zirconium trisulphide (ZrS₃) (P2₁/m, monoclinic), +2.25% uniaxial strain along [100], other dimensions held
functional: GFN1-xTB (tight binding)
remark: doubtful: it relaxed to a cell whose proportions differ from the given one's by over 8%
strain-induced change in total energy: 2.864 meV atom⁻¹
σ_uniaxial (tensile > 0): 2.001 GPa

4H-SiC (P63mc), +2.4% uniaxial strain along [11-20], other dimensions held
functional: PBEsol
strain-induced change in total energy: 8.685 meV atom⁻¹
σ_uniaxial (tensile > 0): 11.19 GPa

ordered Sn₀.₀₆₂₅Ge₀.₇₅Si₀.₁₈₇₅ (P3m1, trigonal), +3% biaxial strain in the (0001) plane, other dimensions held
functional: r2SCAN
strain-induced change in total energy: 22.36 meV atom⁻¹
average in-plane normal stress (+ tensile, − compressive): 4.873 GPa

AlB₃N₄ (P4̄m2, tetragonal), +3% uniaxial strain along [110], other dimensions held
functional: vdW-DF3-opt1
strain-induced change in total energy: 10.57 meV atom⁻¹
σ_uniaxial (tensile > 0): 16.33 GPa

GaAlNP (P3m1, trigonal), -2.25% uniaxial strain along [11-20]
functional: optB88-vdW
strain-induced change in total energy: 3.855 meV atom⁻¹
σ_uniaxial (tensile > 0): -3.565 GPa

Na3H2At (I4/mmm), -2% biaxial strain in the (001) plane
functional: MS-PBEl
strain-induced change in total energy: 3.445 meV atom⁻¹
average in-plane normal stress (+ tensile, − compressive): -1.387 GPa

BeCdSeTe (Pmm2), +0.5% uniaxial strain along [001]
functional: PBEsol
strain-induced change in total energy: 0.094 meV atom⁻¹
σ_uniaxial (tensile > 0): 0.254 GPa

ordered Si₀.₅Ge₀.₅ (R3̄m, rhombohedral), -0.75% biaxial strain in the (0001) plane
functional: WC
strain-induced change in total energy: 1.539 meV atom⁻¹
average in-plane normal stress (+ tensile, − compressive): -1.497 GPa

rock-salt yttrium(III) nitride, +1.5% biaxial strain in the (001) plane, other dimensions held
functional: PET-OMAD-S (machine-learned potential)
strain-induced change in total energy: 7.628 meV atom⁻¹
average in-plane normal stress (+ tensile, − compressive): 5.519 GPa

Cu2ZnSiS2Te2 (C2), +0.75% biaxial strain in the (001) plane
functional: r2SCAN
strain-induced change in total energy: 0.815 meV atom⁻¹
average in-plane normal stress (+ tensile, − compressive): 0.791 GPa

CsRbLa₂O₄ (P6̄m2, hexagonal), +3% biaxial strain in the (0001) plane, other dimensions held
functional: SevenNet-0 (machine-learned potential)
strain-induced change in total energy: 19.90 meV atom⁻¹
average in-plane normal stress (+ tensile, − compressive): 4.867 GPa

Sr₄GeTeI₂ (P2/m, monoclinic), +3% uniaxial strain along [100]
functional: rev-vdW-DF2
strain-induced change in total energy: 4.017 meV atom⁻¹
σ_uniaxial (tensile > 0): 1.115 GPa